Calculated properties

Task: estimate the DFT-HSE06 result for neutral titanium on the cobalt site (TiCo) in Ti3Co2Al3 (P-62m, no. 189) (24-atom cell, chemical potentials of the pure elements) (remark: doubtful: it includes the strain energy of another functional's geometry).
Answer: formation energy E_f 2.43 eV

Q: What does r2SCAN+D3(BJ) give for a neutral missing selenium atom (VSe) (site 1 of 4) in In3Se2S (P3m1, no. 156) (48-atom cell, chemical potentials of the pure elements)?
A: The formation energy E_f is 2.66 eV.

Q: What does DFT (LDA) give for neutral interstitial cesium (Cs(i)) in CsGaH4 (Pnma, no. 62) (48-atom cell, chemical potentials of the pure elements) (remark: doubtful)?
A: The formation energy E_f is 1.28 eV.

Q: What does DFT-HSE06 give for a neutral missing lead atom (VPb) (site 4 of 4) in Pb3Se2Te (P2/m, no. 10) (24-atom cell, chemical potentials of the pure elements) (remark: doubtful: it includes the strain energy of another functional's geometry)?
A: The formation energy E_f is 2.61 eV.

Q: What does DFT-PBEsol give for a neutral missing selenium atom (Va(Se)) (next to 1 Fe, 1 Ga and 2 V) in V3FeGaSe8 (R3m, no. 160) (26-atom cell, chemical potentials of the pure elements)?
A: The formation energy E_f is 2.27 eV.

Q: What does vdW-DF-C09 give for neutral zirconium on the platinum site (ZrPt) (next to 4 Mg and 4 Zr) in Mg2ZrPt3 (P-3m1, no. 164) (36-atom cell, chemical potentials of the pure elements) (remark: doubtful: it includes the strain energy of another functional's geometry)?
A: The formation energy E_f is 2.61 eV.

Task: estimate the DFT (LDA) result for a neutral Se vacancy (site 5 of 7) in SnPt3SSe7 (P3m1) (48-atom cell, from the pure elements) (remark: doubtful: it includes the strain energy of another functional's geometry).
Answer: formation energy E_f 2.29 eV

Q: What does DFT-PBEsol give for a neutral missing selenium atom (VSe) (site 4 of 5) in a sheet of Ga6Se5S (36-atom cell, chemical potentials of the pure elements)?
A: The formation energy E_f is 2.62 eV.

Task: estimate the DFT (LDA) result for a neutral missing zirconium atom (VZr) (next to 3 Ni, 6 Si and 5 Zr) in Zr4NiSi4 (C2/m, no. 12) (27-atom cell, chemical potentials of the pure elements) (remark: doubtful: it includes the strain energy of another functional's geometry).
Answer: formation energy E_f 4.36 eV

Q: What does DFT-PBEsol give for a neutral missing manganese atom (VMn) in Mg3MnN3 (Cmcm, no. 63) (28-atom cell, chemical potentials of the pure elements) (remark: doubtful: it includes the strain energy of another functional's geometry)?
A: The formation energy E_f is 4.61 eV.

Q: What does HSE06+D3(BJ) give for neutral platinum on the selenium site (PtSe) (site 1 of 4) in SnPt3Se8 (P-3m1, no. 164) (36-atom cell, chemical potentials of the pure elements) (remark: doubtful: it includes the strain energy of another functional's geometry)?
A: The formation energy E_f is 1.27 eV.

Q: What does DFT-r2SCAN give for a neutral missing selenium atom (VSe) (site 2 of 3) in CoCr2SSe3 (P1, no. 1) (28-atom cell, chemical potentials of the pure elements) (remark: doubtful: it includes the strain energy of another functional's geometry)?
A: The formation energy E_f is 2.94 eV.